Crystal & Space group & System & Functional & Remark & Result \\
\hline
RuIn3 & P42/mnm & (100) surface, 14.0 Å film & HSE12s & - & calculated band-gap energy 0.00 eV \\
ZrCd & P4/nmm & (110) surface, 6.5 Å film & r2SCAN & - & average nearest-neighbour interatomic distance 3.060 Å; slab thickness between the outermost nuclei 4.333 Å; smallest interatomic separation 3.046 Å \\
KAuCdSe2 & P-1 & - & r2SCAN & - & calculated maximum bandgap in the neighbourhood of the Fermi energy 2.097 eV; calculated energy separation between the highest filled and lowest empty states 2.097 eV \\
Ti2Al3 & P4/m & (110) surface, 4.4 Å film & HSEsol & doubtful: it includes the strain energy of another functional's geometry & surface formation energy 2.47 J m-2 \\
SrPd$_{2}$Si$_{2}$ & I4/mmm & (100) surface, 4.3 Å slab & PBEsol & - & surface formation energy 1.15 J m-2 \\
MgGa$_{2}$Al$_{2}$ & I4/mmm & - & r2SCAN & - & lattice parameter along the a axis 4.106 Å; c-axis lattice parameter 11.03 Å \\
CaMg$_{2}$Zn$_{9}$ & C2/m & neutral Mg vacancy (VMg), 36-atom host supercell, chemical potentials taken from the elemental phases & BEEF-vdW & doubtful: it includes the strain energy of another functional's geometry & formation enthalpy 1.06 eV \\
Ti$_{6}$Ni$_{2}$N & C2/m & - & PBEsol & - & V/N 13.7 Å3/atom \\
ordered Mg$_{0.5}$Zn$_{0.5}$SiN$_{2}$ & I$\bar{4}$ & - & PBEsol & doubtful: it relaxed to a cell whose proportions differ from the given one's by over 8% & V/N 10.4 Å3/atom \\
Zr$_{2}$AuAg & I4/mmm & (100) surface, 10.6 Å slab & HSE06 & - & mean density of states in a window of roughly ±0.2 eV centred on E$_{F}$ 0.927 states/eV per atom \\
Rh$_{3}$Sn & P6$_{3}$/mmc & (10$\bar{1}$0) surface, 4.8 Å slab & PBEsol & - & work function φ 4.69 eV \\
Ti$_{3}$MoNi$_{4}$Si$_{4}$ & Pm & neutral Ti-on-Ni antisite (TiNi) (site 1 of 4), 24 atoms/cell & OFR2 & - & mean density of states in a window of roughly ±0.4 eV centred on E$_{F}$ 0.651 states/eV per atom \\